Calculated properties

r²SCAN run on CeAs2P3 [P21/m, No. 11] finished: Fermi-level DOS projected onto Ce 5d orbitals (per eV per Ce atom) = 0.033, Fermi-level DOS projected onto Ce 4f orbitals (per eV per Ce atom) = 0.036, Fermi-level DOS projected onto As 4s orbitals (per eV per As atom) = 0.001, Fermi-level DOS projected onto As 4p orbitals (per eV per As atom) = 0.050, Fermi-level DOS projected onto P 3p orbitals (per eV per P atom) = 0.016
r²SCAN run on NbCuZnIn [Pmmm] finished: Fermi-level DOS projected onto Nb 4d orbitals (per eV per Nb atom) = 1.13, Fermi-level DOS projected onto Cu 3d orbitals (per eV per Cu atom) = 0.14, Fermi-level DOS projected onto Zn 3d orbitals (per eV per Zn atom) = 0.013, Fermi-level DOS projected onto In 5s orbitals (per eV per In atom) = 0.004, Fermi-level DOS projected onto In 5p orbitals (per eV per In atom) = 0.16
r²SCAN run on Sc3Ni4Ge4 [Immm] finished: Fermi-level DOS projected onto Sc 3d orbitals (per eV per Sc atom) = 0.58, Fermi-level DOS projected onto Ni 3d orbitals (per eV per Ni atom) = 0.47, Fermi-level DOS projected onto Ge 4s orbitals (per eV per Ge atom) = 0.015, Fermi-level DOS projected onto Ge 4p orbitals (per eV per Ge atom) = 0.26
r²SCAN run on AuGe5Se4 [I4/mmm] finished: Fermi-level DOS projected onto Au 5d orbitals (per eV per Au atom) = 0.075, Fermi-level DOS projected onto Ge 4s orbitals (per eV per Ge atom) = 0.033, Fermi-level DOS projected onto Ge 4p orbitals (per eV per Ge atom) = 0.25, Fermi-level DOS projected onto Se 4p orbitals (per eV per Se atom) = 0.078
r²SCAN run on SrIrAl2 [R-3m] finished: Fermi-level DOS projected onto Sr 4d orbitals (per eV per Sr atom) = 0.34, Fermi-level DOS projected onto Ir 5d orbitals (per eV per Ir atom) = 0.21, Fermi-level DOS projected onto Al 3p orbitals (per eV per Al atom) = 0.28
r²SCAN run on ZnSc4Se2S [P2/m, No. 10] finished: Fermi-level DOS projected onto Zn 3d orbitals (per eV per Zn atom) = 0.011, Fermi-level DOS projected onto Sc 3d orbitals (per eV per Sc atom) = 0.56, Fermi-level DOS projected onto Se 4p orbitals (per eV per Se atom) = 0.069, Fermi-level DOS projected onto S 3p orbitals (per eV per S atom) = 0.031
r²SCAN run on RhPt7B3 [Cm] finished: Fermi-level DOS projected onto Rh 4d orbitals (per eV per Rh atom) = 0.74, Fermi-level DOS projected onto Pt 5d orbitals (per eV per Pt atom) = 0.46, Fermi-level DOS projected onto B 2p orbitals (per eV per B atom) = 0.12
r²SCAN run on Ni6Ge2P [P-62m, No. 189] finished: Fermi-level DOS projected onto Ni 3d orbitals (per eV per Ni atom) = 0.21, Fermi-level DOS projected onto Ge 4s orbitals (per eV per Ge atom) = 0.040, Fermi-level DOS projected onto Ge 4p orbitals (per eV per Ge atom) = 0.17, Fermi-level DOS projected onto P 3p orbitals (per eV per P atom) = 0.14
r²SCAN run on CaCu3Al2 intermetallic [Cmcm, No. 63] finished: Fermi-level DOS projected onto Ca 3d orbitals (per eV per Ca atom) = 0.43, Fermi-level DOS projected onto Cu 3d orbitals (per eV per Cu atom) = 0.084, Fermi-level DOS projected onto Al 3p orbitals (per eV per Al atom) = 0.40
r²SCAN run on Sr8Ca3 intermetallic [C2/m, No. 12] finished: Fermi-level DOS projected onto Sr 4d orbitals (per eV per Sr atom) = 0.72, Fermi-level DOS projected onto Ca 3d orbitals (per eV per Ca atom) = 0.44
r²SCAN run on Mg4AgIn5 intermetallic [P4/mmm, No. 123] finished: Fermi-level DOS projected onto Ag 4d orbitals (per eV per Ag atom) = 0.049, Fermi-level DOS projected onto In 5s orbitals (per eV per In atom) = 0.096, Fermi-level DOS projected onto In 5p orbitals (per eV per In atom) = 0.38
r²SCAN run on ytterbium palladium antimonide (YbPdSb) [F-43m, No. 216] finished: Fermi-level DOS projected onto Yb 5d orbitals (per eV per Yb atom) = 0.38, Fermi-level DOS projected onto Yb 4f orbitals (per eV per Yb atom) = 5.23, Fermi-level DOS projected onto Pd 4d orbitals (per eV per Pd atom) = 0.27, Fermi-level DOS projected onto Sb 5s orbitals (per eV per Sb atom) = 0.013, Fermi-level DOS projected onto Sb 5p orbitals (per eV per Sb atom) = 0.47
r²SCAN run on LaEu2PdPt2Pb3 [Amm2, No. 38] finished: Fermi-level DOS projected onto Pb 6s orbitals (per eV per Pb atom) = 0.041, Fermi-level DOS projected onto Pb 6p orbitals (per eV per Pb atom) = 0.61
r²SCAN run on Ba3InNb2O9 [P-3m1] finished: Fermi-level DOS projected onto Ba 5d orbitals (per eV per Ba atom) = 0.050, Fermi-level DOS projected onto In 5s orbitals (per eV per In atom) = 0.001, Fermi-level DOS projected onto In 5p orbitals (per eV per In atom) = 0.012, Fermi-level DOS projected onto Nb 4d orbitals (per eV per Nb atom) = 1.07, Fermi-level DOS projected onto O 2p orbitals (per eV per O atom) = 0.055
r²SCAN run on Sc6C2Bi3 [I4/mmm] finished: Fermi-level DOS projected onto Sc 3d orbitals (per eV per Sc atom) = 0.56, Fermi-level DOS projected onto C 2p orbitals (per eV per C atom) = 0.072, Fermi-level DOS projected onto Bi 6s orbitals (per eV per Bi atom) = 0.008, Fermi-level DOS projected onto Bi 6p orbitals (per eV per Bi atom) = 0.084
r2SCAN+rVV10 run on CdSnSbAs [R3m, No. 160] finished: Fermi-level DOS projected onto Cd 4d orbitals (per eV per Cd atom) = 0.003, Fermi-level DOS projected onto Sn 5s orbitals (per eV per Sn atom) = 0.002, Fermi-level DOS projected onto Sn 5p orbitals (per eV per Sn atom) = 0.001, Fermi-level DOS projected onto Sb 5s orbitals (per eV per Sb atom) = 0.001, Fermi-level DOS projected onto Sb 5p orbitals (per eV per Sb atom) = 0.015, Fermi-level DOS projected onto As 4s orbitals (per eV per As atom) = 0.00
r2SCAN+rVV10 run on La2YCBi [P4/mmm, No. 123] finished: Fermi-level DOS projected onto La 5d orbitals (per eV per La atom) = 0.81, Fermi-level DOS projected onto La 4f orbitals (per eV per La atom) = 0.12, Fermi-level DOS projected onto Y 4d orbitals (per eV per Y atom) = 0.86, Fermi-level DOS projected onto C 2p orbitals (per eV per C atom) = 0.18, Fermi-level DOS projected onto Bi 6s orbitals (per eV per Bi atom) = 0.024, Fermi-level DOS projected onto Bi 6p orbitals (per eV per Bi atom) = 0.093
r²SCAN run on magnesium rhodium silicide (Mg2Rh4Si3) [Cmce, No. 64] finished: Fermi-level DOS projected onto Rh 4d orbitals (per eV per Rh atom) = 0.44, Fermi-level DOS projected onto Si 3p orbitals (per eV per Si atom) = 0.33
r²SCAN run on hafnium nickel silicide (HfNiSi2) [Immm, No. 71] finished: Fermi-level DOS projected onto Hf 5d orbitals (per eV per Hf atom) = 0.66, Fermi-level DOS projected onto Ni 3d orbitals (per eV per Ni atom) = 0.63, Fermi-level DOS projected onto Si 3p orbitals (per eV per Si atom) = 0.22
r²SCAN run on titanium gallium nitride (Ti6Ga2N) [P4/mmm, No. 123] finished: Fermi-level DOS projected onto Ti 3d orbitals (per eV per Ti atom) = 1.05, Fermi-level DOS projected onto Ga 4s orbitals (per eV per Ga atom) = 0.011, Fermi-level DOS projected onto Ga 4p orbitals (per eV per Ga atom) = 0.21, Fermi-level DOS projected onto N 2p orbitals (per eV per N atom) = 0.078
r²SCAN run on SrRhCu intermetallic [Imma, No. 74] finished: Fermi-level DOS projected onto Sr 4d orbitals (per eV per Sr atom) = 0.30, Fermi-level DOS projected onto Rh 4d orbitals (per eV per Rh atom) = 0.94, Fermi-level DOS projected onto Cu 3d orbitals (per eV per Cu atom) = 0.17
r²SCAN run on cesium gold iodide (Cs8Au5I) [I-4, No. 82] finished: Fermi-level DOS projected onto Au 5d orbitals (per eV per Au atom) = 0.009, Fermi-level DOS projected onto I 5p orbitals (per eV per I atom) = 0.12
r²SCAN run on Ti2Pd3Au6 intermetallic [C2/m, No. 12] finished: Fermi-level DOS projected onto Ti 3d orbitals (per eV per Ti atom) = 1.24, Fermi-level DOS projected onto Pd 4d orbitals (per eV per Pd atom) = 0.21, Fermi-level DOS projected onto Au 5d orbitals (per eV per Au atom) = 0.086
r²SCAN run on Yb3Ir3Ga8 intermetallic [Immm, No. 71] finished: Fermi-level DOS projected onto Yb 5d orbitals (per eV per Yb atom) = 0.34, Fermi-level DOS projected onto Yb 4f orbitals (per eV per Yb atom) = 2.45, Fermi-level DOS projected onto Ir 5d orbitals (per eV per Ir atom) = 0.51, Fermi-level DOS projected onto Ga 4s orbitals (per eV per Ga atom) = 0.038, Fermi-level DOS projected onto Ga 4p orbitals (per eV per Ga atom) = 0.25